Formula; Case; Method; Remark; Result
bare (110) face of tungsten; "reaction AlCl3 → AlCl2* + Cl* at a full inhibitor layer of aniline (bound by aniline → C6H6N* + ½ H2; 2.7 per nm²), lateral cell area: 1.48 nm²"; r2SCAN+rVV10; "not checked against measurements; the inhibitors move aside, over an unknown barrier"; "ETS relative to the separated reactants -0.95 eV; activation energy from the adsorbed state 0.92 eV; energy of the adsorbed products relative to the separated reactants -1.29 eV"
a-HfO2 with 6.7 F/nm²; "reaction MoO2Cl2 → MoO2Cl* + Cl* at a full inhibitor layer of butanethiol (bound by BuSH + F* → C4H9S* + HF; 4.2 per nm²), lateral cell area: 1.19 nm²"; rev-vdW-DF2//r2SCAN+rVV10; "not checked against measurements; from a constrained structure, not a true saddle; one patch of a glass that a learned potential made; the slab has a lower form"; "ETS relative to the separated reactants 0.49 eV; activation energy from the adsorbed state 1.34 eV; change in transition-state energy due to the inhibitor (inhibited − uninhibited, most favorable site on each) 1.03 eV"
bare (111) face of copper; "reaction [C2H3O2]* + Ru(EtCp)(dmpd) → dmpd* + [C2H3O2]Ru(EtCp)* (Ru(EtCp)(dmpd) = (2,4-dimethylpentadienyl)(ethylcyclopentadienyl)ruthenium) at a full inhibitor layer of acetic acid (bound by AcOH → C2H3O2* + ½ H2; 6.7 per nm²), lateral cell area: 1.48 nm²"; r2SCAN+rVV10; "not checked against measurements; a surface atom is drawn up, over an unknown barrier; from a constrained structure, not a true saddle"; "ETS relative to the separated reactants 4.07 eV; activation energy from the adsorbed state 4.51 eV"
bare (0001) face of ruthenium; "reaction Ru(tmm)(CO)3 → C7H5O3Ru* + H* (by C-H scission; Ru(tmm)(CO)3 = tricarbonyl(trimethylenemethane)ruthenium) at a full inhibitor layer of butyltrihydroxysilane (bound by Si(nBu)(OH)3 → SiC4H11O3* + ½ H2; 5.1 per nm²), less one molecule per cell,, lateral cell area: 1.57 nm²"; optB88-vdW//r2SCAN+rVV10; "not checked against measurements; an unconfirmed saddle; the reference layer relaxed to a lower form"; "ETS relative to the separated reactants 0.99 eV; activation energy from the adsorbed state 1.69 eV; change in transition-state energy due to the inhibitor (inhibited − uninhibited, most favorable site on each) 3.71 eV"
bare TiN(100); "reaction [C4H9S]* + Mo(CO)6 → [C4H9S]Mo(CO)5* + CO at a full inhibitor layer of butanethiol (bound by BuSH → C4H9S* + ½ H2; 5.6 per nm²), 1.78 nm² cell"; rev-vdW-DF2//r2SCAN+rVV10; "not checked against measurements; from a constrained structure, not a true saddle; the reference layer relaxed to a lower form"; ETS relative to the separated reactants 5.18 eV
OH-terminated amorphous SiO2 (4.1 OH nm⁻²); "reaction O-H* + Y(MeCp)3 → O-Y(MeCp)2* + MeCpH (Y(MeCp)3 = tris(methylcyclopentadienyl)yttrium) at a full inhibitor layer of (dimethylamino)trimethylsilane (bound by SiMe3(NMe2) + H* → SiC3H9* + C2H7N; 2.8 per nm²), less one molecule per cell,, lateral cell area: 1.45 nm²"; ωB97M-V//r2SCAN+rVV10; "not checked against measurements; one patch of a glass that a learned potential made; the slab has a lower form"; "ETS relative to the separated reactants -0.15 eV; activation energy from the adsorbed state 0.93 eV; change in transition-state energy due to the inhibitor (inhibited − uninhibited, most favorable site on each) 0.58 eV; energy of the adsorbed products relative to the separated reactants -0.96 eV; E(separated products) − E(separated reactants) -0.72 eV"